Computed values

compound; space group; case; functional; remark; result
SiCl2* → SiCl* + Cl* on N-precovered, Si-terminated Mo3Si(110) (14.8 N/nm²); -; surface cell area 1.35 nm²; optB88-vdW//rev-vdW-DF2; "the same calculation in rev-vdW-DF2 missed its lab check on clean surfaces' barriers; the layer has a lower arrangement that the search missed; the surface itself rearranges; may include a further rebuilding of the surface; any barrier to entering the layer is left out"; transition-state energy referenced to the vapor-phase reactant -2.21 eV
gas-phase ion-pair formation e⁻ + SnCl2(NMe2) → SnCl2⁻ + NMe2⁺ (rearranged) + e⁻; -; -; ωB97M-V//ωB97X-D3(BJ); not checked against measurements; thermochemical threshold E_th(0 K) 5.19 eV
Sb adatom on Mo(100); -; -; GGA-PBEsol; -; "d_min(adatom–Mo) at the lowest-energy adsorption site 2.76 Å; elevation above the unadsorbed surface's outermost atom at the energetically lowest site 1.61 Å; net atomic charge from Bader analysis at the most stable site -0.50 e; absolute Hirshfeld spin moment of the adatom at its most stable site 0.00 μB"
the aqueous oxidation of the Ge-Ge bond of Ge(GeH3)2(OH)-GeH3 (a cluster model of germanium) by H2O2 with HCl; -; 3 further explicit waters, etchant at 1 mol/L, its parts already together, one-step oxidation; PBE0-D3(BJ)/SMD//B3LYP-D4; "this method missed its lab check; another saddle is lower in this method; ωB97M-V's barriers for Ge and SiGe are far above those from measured etch rates"; "ΔG‡ at 25 °C (maximum rise in G from the reactants or any prior minimum) 128.8 kJ mol⁻¹; log10(k_Eyring/s⁻¹) per bond at 25 °C with 1 mol/L pre-associated etchant -9.8"
surface reaction PCH3* → CH3* + P* over θ-CuAl2(101) (Al/Cu termination); -; -; harmonic transition-state theory on optB88-vdW//rev-vdW-DF2; the same calculation in rev-vdW-DF2 missed its lab check on barriers; "log10 of the forward rate constant in s⁻¹ at 200 °C 0.9; log10 of the forward rate constant in s⁻¹ at 300 °C 2.9; log10 of the forward rate constant in s⁻¹ at 400 °C 4.4; lg(k_rev/s⁻¹) at 300 °C, site-normalised, unit coverages 1.1"
clean Ge(001)-2×1, strained by −3.0% in its plane; -; "reaction Si2H6(g) → SiH3* + SiH3* (dissociative adsorption; the two halves go to the two atoms of one dimer) at whichever two nearby dimer atoms give the lowest path (bare Ge and bare Ge), 2.41 nm² cell"; RPBE//r2SCAN+rVV10; not checked against measurements; "pre-reaction adsorption energy, negative when bound 0.23 eV; reaction energy from separated reactants to product -0.97 eV"
amorphous In-Ga mixed oxide with a molar In-to-Ga ratio of 2:1; -; "O atom (bonded to 2 In and 2 Ga; 3.37 Å from the defect) at an O vacancy (charge 0; the missing O was bonded to 2 In and 1 Ga; nearest metals Ga at 1.5 Å, In at 1.9 Å, In at 2.4 Å, In at 3.2 Å and Ga at 3.3 Å)"; LAK on r2SCAN geometries; "such values missed their lab check; a learned potential made the glass"; ¹⁷O C_Q 2.09 MHz
(10-10) surface of GaN with one NH2 group bonded to each outermost gallium and one hydrogen atom to each outermost nitrogen; -; band of the N-H stretch of hydrogen-bonded NH2 bonded to Ga (one mode per cell) at the reacting site after the step N-H* + HfCl4 → N-HfCl3* + HCl, cell area 1.0 nm²; rev-vdW-DF2; the product may have lower forms; mean internuclear distance r of the bonds taking part in the stretch 1.039 Å
VSi2; P6222; B diffusing interstitially, least favorable direction for diffusion, contained in the (001) plane; RPBE + harmonic transition-state theory on rescaled r2SCAN geometries and vibrations; "not checked against measurements; most of the impurity would be trapped at vacancies, so a measured diffusivity would be lower; reaching this path from the most stable site may cost more"; "log10 of the diffusion coefficient in m²/s at 100 °C -35.1; log10 of the diffusion coefficient in m²/s at 400 °C -22.1; log10 of the diffusion coefficient in m²/s at 800 °C -16.1; effective activation energy of diffusivity, −k_B d(ln D)/d(1/T), at 400 °C 2.16 eV; log₁₀ of the diffusivity prefactor in m²/s at 400 °C -5.9"
O interstitial defect near the HfO2–GaN(0001) interface; -; 1.0 Å into the amorphous HfO2 from interface 1, the Ga face, (0001), of GaN against HfO2, bonded to 2 Ga + 1 N at charge +2, bonded to 1 Ga + 2 Hf at charge -2, Fermi level at the VBM of GaN, against O2 molecules; HSE; "one site in one model; the defect moves or rebonds away from this site; not checked against measurements"; E^f (q = 0) 0.74 eV
amorphous 10:1:1 indium-gallium-zinc oxide; -; "O atom (bonded to 2 In and 1 Ga; 3.24 Å from the defect) at an O vacancy (charge 0; the missing O was bonded to 2 In and 1 Ga; nearest metals In at 1.7 Å, Ga at 1.8 Å, In at 2.6 Å, Zn at 3.7 Å and Ga at 3.8 Å)"; r²SCAN; "such values missed their lab check; a learned potential made the glass"; "¹⁷O C_Q -4.51 MHz; quadrupolar asymmetry parameter η_Q 0.80"
(-111) surface of HfF4; -; reaction Hf(CH3)* + F* + CH4(g) → Hf(CH3)2* + HF(g) at a top Hf atom (originally bonded to 6 F), 1.78 nm² surface cell; HSE06-D3(BJ)//r2SCAN+rVV10; not checked against measurements; ΔE_uptake of the ligand 2.33 eV
h-BN; -; Be dopant on a B site paired with a Be dopant on a B site, at the measured lattice, charge 0, spin 1, about C1 symmetry, nucleus: N with 2 B at 1.46 to 1.47 Å and 1 Be at 1.65 Å, 2.71 Å from the atom with the most spin; DD-PBE0 on HSE06 geometries; -; "a_iso(¹⁴N) 10.5 MHz; dipolar hyperfine coupling T of ¹⁴N (A∥ = A_iso + 2T) 15.2 MHz; ¹⁴N NQCC 4.60 MHz; Voronoi spin population of the atom 0.609 electrons"
CHCO(ads) → CHC(ads) + O(ads) on the Ir(100) surface; -; -; optB88-vdW//rev-vdW-DF2; the same calculation in rev-vdW-DF2 missed its lab check; transition-state energy relative to the adsorbed reactant 1.54 eV
Si0.5Ge0.5(100) with Si–OH and Ge–H on each Si–Ge dimer, placed on alternate sides of the dimer row; -; reaction O-H* + Ti(NMe2)4 → O-Ti(NMe2)3* + HNMe2 (first ligand exchange), 1.22 nm² surface cell; RPBE//r2SCAN+rVV10; "not checked against measurements; one random arrangement of the alloy"; "pre-reaction adsorption energy, negative when bound 0.36 eV; ΔE_rxn from the separated reactants to the separated products -0.72 eV; reaction energy ΔE, separated reactants → adsorbed products (before desorption) 0.06 eV; desorption energy of the gas-phase product -0.78 eV"
SiH2I2* → SiH2I* + I* step on a NiSi(111) slab with Ni/Si termination and 1.9 Me-amd per nm² already adsorbed; -; 1.54 nm² cell, Me-amd: N,N'-dimethylacetamidinate; optB88-vdW//rev-vdW-DF2; "the same calculation in rev-vdW-DF2 missed its lab check on clean surfaces' barriers; the saddle has no imaginary mode on a rigid slab; the layer rearranges into a higher form than its reference, and a lower one may exist; the search may have missed a lower arrangement of the layer; the barrier may be too low, as DFT didn't follow the whole path"; transition-state energy referenced to the vapor-phase reactant -1.06 eV
HfN; Fm-3m; free-standing 0.76 nm diameter [100] nanowire, 18-atom Hf9N9 repeat unit; PBEsol on rescaled r2SCAN geometries; -; density of states at the Fermi level 0.540 states/(eV atom)
wurtzite BeO; P63mc; P on Be's site, charge +1, no free-carrier scattering, 1e20 defects/cm³; PBEsol (partly with r2SCAN force constants) + T-matrix and Boltzmann transport; "the same calculation in r2SCAN missed its lab check on dopants that give free carriers; the defect's scattering is probably a little low; from a small supercell, whose images affect the defect strongly; rough, as an atom is too loosely held to be harmonic"; "average phonon-defect scattering rate at 3 THz due to force-constant changes only 160 ns⁻¹; average phonon-defect scattering rate at 4 THz due to force-constant changes only 80 ns⁻¹; average phonon-defect scattering rate at 6 THz due to force-constant changes only 64 ns⁻¹; average phonon-defect scattering rate at 8 THz due to force-constant changes only 97 ns⁻¹; average phonon-defect scattering rate at 12 THz due to force-constant changes only 130 ns⁻¹; average phonon-defect scattering rate at 16 THz due to force-constant changes only 170 ns⁻¹"
amorphous 2:1:2 indium-gallium-zinc oxide; -; "Zn atom (with a share of the trapped electrons; neighbours O at 1.94, 1.99 and 2.09 Å; nearest metal Ga at 2.45 Å; 1.84 Å from the defect) at an O vacancy (charge 0; the missing O was bonded to 1 In, 1 Ga and 1 Zn; nearest metals Ga at 1.7 Å, Zn at 1.8 Å, Zn at 2.6 Å, In at 2.9 Å and Ga at 3.7 Å)"; r²SCAN; "not checked against measurements; a learned potential made the glass; with the core hole its sign may differ"; "Zn 1s binding energy shift in the initial-state approximation, relative to the Zn mean in the pristine film 0.38 eV; Zn 1s BE shift (initial state only, same atom, defective minus pristine) 0.31 eV"
α-Al2O3; R-3c; Mg on Al's site next to Si on Al's site, charge -1, spin 1/2, about C1 symmetry, nucleus: O with 1 Si at 1.73 Å and 3 Al at 1.89 to 2.09 Å, 1.73 Å from the atom with the most spin; HSE; this charge is never the stable one; "¹⁷O isotropic hyperfine coupling constant -88.0 MHz; ¹⁷O anisotropic HFCC A_aniso (A∥ = A_iso + 2A_aniso) -7.14 MHz; Voronoi spin population of the atom 0.048 electrons; l = 0 projected spin population in the atom's PAW sphere 0.009 electrons; PAW-sphere p spin population of the atom 0.029 electrons"
HfSiO4; I41/amd; Ni dopant on a Hf site, charge -2, spin 1, about C2v symmetry, nucleus: O with 1 Si at 1.61 Å, 1 Ni at 2.07 Å and 1 Hf at 2.18 Å, 2.07 Å from the atom with the most spin, mean of 2 alike; PBEsol on HSE06 geometries; -; "¹⁷O isotropic hyperfine coupling constant -27.5 MHz; ¹⁷O anisotropic HFCC A_aniso (A∥ = A_iso + 2A_aniso) -4.39 MHz; ¹⁷O quadrupole coupling constant 3.12 MHz; Voronoi spin population of the atom 0.046 electrons"
polar orthorhombic (Pca21) HfO2 with N on 3.12% of the anion sites and compensating vacancies on 1.56% of the O sites; -; (111) film at 0% biaxial strain, Hf32O61N2 cell, uniform polarization reversal with oxygen crossing the cation planes, through Pbcm; r2SCAN+rVV10; "this method missed its lab check; real films switch at far lower fields"; "intrinsic E_c from the steepest slope of the path (forward) 20.0 MV/cm; intrinsic coercive field from max. dE/dP along the path, backward switching 19.0 MV/cm"
rocksalt MgO; -; Pb dopant on a Mg site, overall spin moment 0 μB when the defect charge is +2, 1 μB when it is +1; r²SCAN; such energies were too low in their lab check; "classical (Franck-Condon) emission energy for radiative electron capture at charge +2 2.17 eV; vertical absorption energy for exciting an electron from the defect at charge +1 to the conduction band 4.89 eV; photon energy of vertical emission on hole capture at charge +1, if radiative 0.80 eV; vertical photoionization energy for hole emission from charge state +2 3.52 eV"
anatase TiO2; -; Bi dopant on a Ti site, overall spin moment 0 μB when the defect charge is +1, 1 μB when it is 0; r²SCAN; "one charge is never the lowest (negative U); the carrier changes its orbital on the way; the host also self-traps holes; such barriers missed their lab check, and real ones can be far lower"; "E_b,p (classical, CC diagram, q = 0 before capture) 0.50 eV; Marcus barrier for hole capture in charge state 0 0.50 eV"
AlAs; F-43m; under a constant hydrostatic pressure of 4 GPa, in tension along [111], other stresses relaxed, stress and strain counted from the hydrostatic state; GGA-PBEsol; -; "true stress σ at a tensile strain of 15% 17.2 GPa; true stress σ at a tensile strain of 17.5% 18.6 GPa; true stress σ at a tensile strain of 20% 19.3 GPa; true stress σ at a tensile strain of 22.5% 19.2 GPa; true stress σ at a tensile strain of 25% 18.4 GPa"
an O vacancy with added F near the interface of amorphous Al2O3 on amorphous SiO2; -; 0.5 Å into the amorphous SiO2 from interface 1; r²SCAN; "one site in one model; includes a wider rearrangement of the stack; not checked against measurements"; "detachment energy of fluorine as a free atom, with the charge state staying at +1 7.34 eV; binding energy with respect to atomic F (positive = exothermic binding) at E_F = E_V + E_g/2 of amorphous Al2O3 5.85 eV; detachment energy of fluorine as a free atom when the Fermi level lies at the conduction band edge of amorphous Al2O3 5.61 eV"
single Ir impurity in organosilicate low-k glass (SiCOH) with one methyl group for each three Si; -; q = 0, cell-to-cell mean; DD-PBE0 on r2SCAN geometries; "not checked against measurements; the glass is a bond-switching model; a lower path may be missing"; migration barrier over 10 Å from the lowest-energy site 2.19 eV
the gas-phase protolysis WH3Cl2 + H2 → WH4Cl + HCl; -; -; ωB97X-D3(BJ); -; "length of the new tungsten–hydrogen bond in the first reaction product 1.70 Å; BO_Mayer(W–H) of the new bond in product 1 0.98; Hirshfeld charge of W in the first product 0.42 e; r(H–Cl) for the bond formed in the second product 1.28 Å; H–Cl Mayer bond order in the second product (new bond) 0.99"
a-Si:H supercell of composition H12Si108 (hydrogen atomic fraction 10%); -; reaction Si-H + HCl → Si-Cl + H2 of one molecule with one Si-H bond, representative 1.49 Å Si–H bond, attacked Si with 2 H + 2 Si neighbours, leaving H with 1 Si; r2SCAN on r2SCAN+rVV10 geometries; "barely checked against measurements; a learned potential made the glass; some cells of the glass have a lower form; probably about 0.2 eV too low, to judge by coupled cluster on molecules"; TS energy (relative to the isolated molecule and bare glass) 1.88 eV
o-HfO2; Pca21; F dopant on an O site paired with a vacant O site, charge 0, spin 1/2, on the O site with 3 Hf at a mean 2.10 Å and the O site with 4 Hf at a mean 2.18 Å, about C1 symmetry, nucleus: O with 3 Hf at 2.03 to 2.12 Å, 4.37 Å from the atom with the most spin; HSE; the electron may be partly the host's own; "¹⁷O A-tensor eigenvalue of smallest magnitude -4.03 MHz; ¹⁷O A-tensor eigenvalue of intermediate magnitude -4.29 MHz; ¹⁷O principal hyperfine coupling constant (largest in magnitude) -9.79 MHz; core spin-polarisation contribution to A_iso(¹⁷O) 1.21 MHz"
hydroxylated α-cristobalite SiO2(101) (single silanols, 4.9 OH/nm²); -; band of the Si-O stretch of OH bonded to Si (3 modes per cell) at the reacting site after the step O-HfCl3* + MeNH2 → O-HfCl2(NHMe)* + HCl (earlier: HfCl4 binds at O-H and loses Cl as HCl), cell area 1.6 nm²; GGA-PBEsol; "not checked against measurements; another conformer than in r2SCAN+rVV10; the product may have lower forms; rough, from few k-points"; infrared band strength per cell, summed over the two in-plane axes 280 km/mol
AbC BcA stacking configuration of parallel bilayer CdCl2; -; site letters run upward through the stack, cations lowercase and anions uppercase; HSE06 on r2SCAN+rVV10 geometries; not checked against measurements; "energy of the valence band top at the Gamma point measured from the vacuum level above -8.890 eV; layer-resolved VBM weight (layer 1, numbered bottom to top) 50 %; layer-resolved VBM weight (layer 2, numbered bottom to top) 50 %; conduction band minimum at Γ relative to the top vacuum level -3.670 eV; CBM weight on layer 1 from the bottom 50 %; CBM weight on layer 2 from the bottom 50 %"